With DFT-PBE, we obtain for Hf2Pd (I4/mmm) an electronic DOS in a window of about ±0.2 eV centered on the Fermi energy of 0.643 states/eV per atom and a Fermi-surface average of v$_F$ of 4.539 10⁵ m/s.
With WC, we obtain for tetragonal MnFe$_2$Pd$_3$ (P4/mmm) (strained +3% in shear between [001] and [100]) an electronic DOS in a window of about ±0.2 eV centered on the Fermi energy of 0.729 states/eV per atom, a spin polarization P close to the Fermi level of -60.34 % and a largest atomic spin magnetic moment of 3.815 μB.
Calculations on rhombohedral In$_2$PBi (R3m) (uniaxially strained by -0.8% along [11$\bar{2}$0]) with vdW-DF yield an electronic DOS in a window of about ±0.2 eV centered on the Fermi energy of 0.202 states/eV per atom, a Fermi-surface average of v$_F$ of 3.408 10⁵ m/s, a strain energy of 0.207 meV atom⁻¹ and an axial stress under uniaxial loading (tensile positive) of -0.257 GPa.
With RPBE, we obtain for tetragonal Nb$_2$Se$_5$ (I4/mmm) (P = 2 GPa) an electronic DOS in a window of about ±0.2 eV centered on the Fermi energy of 0.522 states/eV per atom.
Calculations on trigonal HfZrSe$_3$Te (P3m1) with DFT (LDA) yield an electronic DOS in a window of about ±0.2 eV centered on the Fermi energy of 0.198 states/eV per atom.
Calculations on TaSTe (P-6m2) with PBE+D3(BJ) (remark: doubtful) yield an electronic DOS in a window of about ±0.2 eV centered on the Fermi energy of 1.114 states/eV per atom.
Calculations on AuAgIn2Sn6 (C2) with DFT-PBEsol yield an electronic DOS in a window of about ±0.2 eV centered on the Fermi energy of 0.403 states/eV per atom.
With DFT-PBE, we obtain for monoclinic Fe$_3$CoB$_4$ (Pm) (uniaxially strained by +3% along [010]) an electronic DOS in a window of about ±0.2 eV centered on the Fermi energy of 0.738 states/eV per atom, a spin polarization P close to the Fermi level of -74.35 %, a largest atomic spin magnetic moment of 1.250 μB, a strain energy of 5.808 meV atom⁻¹ and an axial stress under uniaxial loading (tensile positive) of 7.498 GPa.
With DFT-r2SCAN, we obtain for L12 Ni3Fe (Pm-3m) an electronic DOS in a window of about ±0.2 eV centered on the Fermi energy of 0.598 states/eV per atom, a Fermi-surface average of v$_F$ of 3.809 10⁵ m/s, a spin polarization P close to the Fermi level of -56.49 % and a largest atomic spin magnetic moment of 3.167 μB. Measurements on it find an ordered moment of 3 μB (for Fe, ordered alloy, approximate value, neutron scattering).
Calculations on cubic niobium-tin (Pm$\bar{3}$m) (P = 6 GPa) with rSCAN yield an electronic DOS in a window of about ±0.2 eV centered on the Fermi energy of 0.922 states/eV per atom and a Fermi-surface average of v$_F$ of 3.140 10⁵ m/s.
With DFT-PBE, we obtain for trigonal Ta$_6$C$_2$N (P312) (+1.5% biaxial (0001) strain at constant perpendicular cell length) an electronic DOS in a window of about ±0.2 eV centered on the Fermi energy of 0.336 states/eV per atom, a strain energy of 11.82 meV atom⁻¹ and an avg. in-plane stress (+ = tension) of 8.790 GPa.
Calculations on GePb2C2 (R3m) (at 3 GPa) with DFT-PBE yield an electronic DOS in a window of about ±0.2 eV centered on the Fermi energy of 0.332 states/eV per atom.
Calculations on rhombohedral Nb$_2$CN (R$\bar{3}$m) with r²SCAN+rVV10 yield an electronic DOS in a window of about ±0.2 eV centered on the Fermi energy of 0.285 states/eV per atom and a Fermi-surface average of v$_F$ of 7.608 10⁵ m/s.
With LAK, we obtain for B1 tantalum carbide an electronic DOS in a window of about ±0.2 eV centered on the Fermi energy of 0.289 states/eV per atom and a Fermi-surface average of v$_F$ of 10.47 10⁵ m/s.
With DFT-PBEsol, we obtain for rhombohedral ZrTi$_2$MoN$_4$ (R3m) (ε$_{biax}$ = +3.6% in the (10$\bar{1}$0) plane) an electronic DOS in a window of about ±0.2 eV centered on the Fermi energy of 0.469 states/eV per atom, a strain energy of 37.17 meV atom⁻¹ and an avg. in-plane stress (+ = tension) of 16.51 GPa.
Calculations on tetragonal La$_2$MnCoSi$_2$ (P$\bar{4}$m2) (uniaxially strained by +1.2% along [110]) with DFT-PBEsol yield an electronic DOS in a window of about ±0.2 eV centered on the Fermi energy of 0.895 states/eV per atom and a strain energy of 1.561 meV atom⁻¹.
Calculations on Hf5Te4 (I4/m) (on the lattice of Ti5Te4) with LAK yield an electronic DOS in a window of about ±0.2 eV centered on the Fermi energy of 0.442 states/eV per atom.
Calculations on tetragonal RuCuAg (I4mm) (ε$_{biax}$ = +1.5% in the (110) plane) with DFT-PBE yield an electronic DOS in a window of about ±0.2 eV centered on the Fermi energy of 0.885 states/eV per atom and a Fermi-surface average of v$_F$ of 3.944 10⁵ m/s.
With DFT-r2SCAN, we obtain for tetragonal HfWTe$_8$ (P422) an electronic DOS in a window of about ±0.2 eV centered on the Fermi energy of 0.289 states/eV per atom.
Calculations on PdPtCo2O4 (C2/m) with DFT-r2SCAN yield an electronic DOS in a window of about ±0.2 eV centered on the Fermi energy of 0.139 states/eV per atom.
With rev-vdW-DF2, we obtain for tetragonal Mg$_2$LaTaO$_6$ (P4/mmm) an electronic DOS in a window of about ±0.2 eV centered on the Fermi energy of 0.203 states/eV per atom.
Calculations on cubic Al$_3$Co (Pm$\bar{3}$m) with DFT-r2SCAN yield an electronic DOS in a window of about ±0.2 eV centered on the Fermi energy of 0.328 states/eV per atom.
With DFT-r2SCAN, we obtain for rhombohedral In$_2$Ga$_2$N$_3$As (R3m) an electronic DOS in a window of about ±0.2 eV centered on the Fermi energy of 0.161 states/eV per atom.
With DFT-r2SCAN, we obtain for hexagonal LiPd (P$\bar{6}$m2) an electronic DOS in a window of about ±0.2 eV centered on the Fermi energy of 0.282 states/eV per atom and a Fermi-surface average of v$_F$ of 8.052 10⁵ m/s.
Calculations on trigonal PbSiP$_2$ (P3m1) (at the lattice parameters of PbSiAs$_2$) with DFT-PBE yield an electronic DOS in a window of about ±0.2 eV centered on the Fermi energy of 0.569 states/eV per atom and a Fermi-surface average of v$_F$ of 4.482 10⁵ m/s.
With DFT-r2SCAN, we obtain for B2 RuGa an electronic DOS in a window of about ±0.2 eV centered on the Fermi energy of 0.842 states/eV per atom and a Fermi-surface average of v$_F$ of 5.070 10⁵ m/s.
Calculations on tetragonal BaGa$_2$B$_2$ (I4/mmm) with DFT-PBEsol yield an electronic DOS in a window of about ±0.2 eV centered on the Fermi energy of 0.458 states/eV per atom.
With DFT-PBEsol, we obtain for orthorhombic Ga$_3$Al$_2$N$_2$Sb$_3$ (Imm2) an electronic DOS in a window of about ±0.2 eV centered on the Fermi energy of 0.154 states/eV per atom.
Calculations on trigonal Ge$_2$SbScO$_5$ (P3m1) with DFT (LDA) yield an electronic DOS in a window of about ±0.2 eV centered on the Fermi energy of 0.240 states/eV per atom.
With TPSS, we obtain for D023 HfAl3 (I4/mmm) (+3% biaxial strain in the (110) plane) an electronic DOS in a window of about ±0.2 eV centered on the Fermi energy of 0.278 states/eV per atom.
With TPSS, we obtain for trigonal NbBiCl (P3m1) an electronic DOS in a window of about ±0.2 eV centered on the Fermi energy of 0.557 states/eV per atom and a Fermi-surface average of v$_F$ of 4.331 10⁵ m/s.
Calculations on tetragonal Sr$_2$RuNbO$_6$ (P4/mmm) with DFT-PBE yield an electronic DOS in a window of about ±0.2 eV centered on the Fermi energy of 0.256 states/eV per atom, a spin polarization P close to the Fermi level of -43.28 % and a largest atomic spin magnetic moment of 0.852 μB.